Q: What does MPB, on r²SCAN with the gap of HSE06 give for tetragonal Tl2BaSnTe4 (I-42m) (remark: the shortest wavelength that was tried)?
A: The shortest wavelength at which a waveguide's dispersion is anomalous is 1317 nm.

Q: What does MPB, on r²SCAN with the gap of HSE06 give for cubic La3Au3Bi4 (I-43d) (remark: the shortest wavelength that was tried)?
A: The shortest wavelength at which a waveguide's dispersion is anomalous is 1826 nm.

Q: What does MPB, on r²SCAN with the gap of HSE06 give for triclinic Sr5Mo2N7 (P-1)?
A: The shortest wavelength at which a waveguide's dispersion is anomalous is 846 nm.

Task: estimate the MPB, on r²SCAN result for rhombohedral ScInTe3 (R3m) (gap: own) (remark: the shortest wavelength that was tried).
Answer: shortest wavelength at which a waveguide's dispersion is anomalous 1580 nm

Task: estimate the MPB, on r²SCAN with the gap of HSE06 result for rhombohedral Ba3Nb2O8 (R-3).
Answer: shortest wavelength at which a waveguide's dispersion is anomalous 604 nm

Q: What does MPB, on r²SCAN with the gap of HSE06 give for K2Ca2Si2O7 (P-31m)?
A: The shortest wavelength at which a waveguide's dispersion is anomalous is 620 nm.

Q: What does MPB, on r²SCAN with the gap of HSE06 give for tetragonal Li2CN2 (I4/mmm)?
A: The shortest wavelength at which a waveguide's dispersion is anomalous is 700 nm.

Task: estimate the MPB, on r²SCAN with the gap of HSE06 result for Pb8Ti8O23 (Pm) (remark: the shortest wavelength that was tried).
Answer: shortest wavelength at which a waveguide's dispersion is anomalous 1693 nm

Task: estimate the MPB, on r²SCAN with the gap of HSE06 result for Sr3Nb2O8 (R-3m).
Answer: shortest wavelength at which a waveguide's dispersion is anomalous 609 nm

Q: What does r²SCAN+U with the gap of HSE06 give for hexagonal Mg2Ti3O8 (P6_3mc)?
A: The shortest wavelength at which a waveguide's dispersion is anomalous is 670 nm.

Task: estimate the MPB, on r²SCAN with the gap of HSE06 result for rhombohedral NaTaN2 (R-3m).
Answer: shortest wavelength at which a waveguide's dispersion is anomalous 713 nm

Q: What does MPB, on r²SCAN+rVV10 with the gap of HSE06 give for tetragonal TlInTe2 (I4/mcm) (remark: the shortest wavelength that was tried)?
A: The shortest wavelength at which a waveguide's dispersion is anomalous is 1471 nm.

Q: What does MPB, on r²SCAN with the gap of HSE06 give for clinopyroxene NaScGe2O6?
A: The shortest wavelength at which a waveguide's dispersion is anomalous is 639 nm.

Task: estimate the MPB, on r²SCAN with the gap of HSE06 result for trigonal Ba4Nb2O9 (P321).
Answer: shortest wavelength at which a waveguide's dispersion is anomalous 622 nm

Task: estimate the MPB, on r²SCAN+rVV10 with the gap of HSE06 result for trigonal Bi4SnTe7 (P-3m1) (remark: the shortest wavelength that was tried).
Answer: shortest wavelength at which a waveguide's dispersion is anomalous 1696 nm

Task: estimate the MPB, on r²SCAN with the gap of HSE06 result for orthorhombic Y2W3O12.
Answer: shortest wavelength at which a waveguide's dispersion is anomalous 767 nm

Task: estimate the MPB, on r²SCAN with the gap of HSE06 result for cubic Y3InO6 (Ia-3).
Answer: shortest wavelength at which a waveguide's dispersion is anomalous 632 nm

Task: estimate the MPB, on r²SCAN with the gap of HSE06 result for PbTi2O6 (C2/m).
Answer: shortest wavelength at which a waveguide's dispersion is anomalous 771 nm

Task: estimate the MPB, on r²SCAN with the gap of HSE06 result for orthorhombic Os2Ge3 (Pbcn) (remark: the shortest wavelength that was tried).
Answer: shortest wavelength at which a waveguide's dispersion is anomalous 1079 nm

Q: What does MPB, on r²SCAN+rVV10 with the gap of HSE06 give for MgHg2Te3 (Cc)?
A: The shortest wavelength at which a waveguide's dispersion is anomalous is 1450 nm.

Q: What does MPB, on r²SCAN with the gap of HSE06 give for orthorhombic CaBiTaO5 (Pbca)?
A: The shortest wavelength at which a waveguide's dispersion is anomalous is 645 nm.

Q: What does MPB, on r²SCAN with the gap of HSE06 give for triclinic LiNb2O5 (P1)?
A: The shortest wavelength at which a waveguide's dispersion is anomalous is 1035 nm.

Task: estimate the MPB, on r²SCAN with the gap of HSE06 result for CaBi2Te4 (R-3m) (remark: the shortest wavelength that was tried).
Answer: shortest wavelength at which a waveguide's dispersion is anomalous 878 nm

Q: What does MPB, on r²SCAN with the gap of HSE06 give for tetragonal CaYAlO4 (I4mm)?
A: The shortest wavelength at which a waveguide's dispersion is anomalous is 546 nm.

Q: What does MPB, on r²SCAN with the gap of G0W0@r²SCAN give for orthorhombic BaAg2Te2 (Pnma) (gap: G0W0)?
A: The shortest wavelength at which a waveguide's dispersion is anomalous is 949 nm.

Task: estimate the MPB, on r²SCAN with the gap of HSE06 result for cubic Zn3BeTe4 (P-43m).
Answer: shortest wavelength at which a waveguide's dispersion is anomalous 716 nm

Q: What does MPB, on r²SCAN with the gap of HSE06 give for tetragonal CaTiO3 perovskite?
A: The shortest wavelength at which a waveguide's dispersion is anomalous is 673 nm.

Task: estimate the MPB, on r²SCAN+rVV10 with the gap of HSE06 result for Zn2SiTe4 (I-4) (remark: the shortest wavelength that was tried).
Answer: shortest wavelength at which a waveguide's dispersion is anomalous 858 nm

Task: estimate the MPB, on r²SCAN with the gap of HSE06 result for monoclinic SrGaTaO5 (C2/c).
Answer: shortest wavelength at which a waveguide's dispersion is anomalous 652 nm

Task: estimate the MPB, on r²SCAN+rVV10 with the gap of HSE06 result for tetragonal AgZn2AlTe4 (I-42m).
Answer: shortest wavelength at which a waveguide's dispersion is anomalous 799 nm

Task: estimate the MPB, on r²SCAN with the gap of HSE06 result for Ba2Ta2O7 (Cmcm).
Answer: shortest wavelength at which a waveguide's dispersion is anomalous 609 nm

Task: estimate the MPB, on r²SCAN with the gap of HSE06 result for tetragonal Sr2GaTaO6 (P4/mcc).
Answer: shortest wavelength at which a waveguide's dispersion is anomalous 598 nm